- rearranged form of bare monoclinic HfO2(001), then modified (O replaced by S: 11.4 per nm²), recoil ejection of HfS from the surface, kick along the outward normal to the group HfS as a whole with ligands that it shared with its neighbours, which has 2 Hf-O, 4 Hf-S and 2 S-Hf bonds to the surface and whose Hf lies 1.36 Å below the highest atom, 1.06 nm² cell at 0 K, one trajectory after a recoil of 19.54 eV: r2SCAN molecular dynamics normal translational energy of HfS at t = 13.79 fs 17.61 eV, normal translational energy of HfS at t = 25.1 fs 15.38 eV, normal translational energy of HfS at t = 39.41 fs 13.38 eV, normal translational energy of HfS at t = 54.77 fs 11.84 eV, normal translational energy of HfS at t = 70.55 fs 10.40 eV, normal translational energy of HfS at t = 86.11 fs 8.97 eV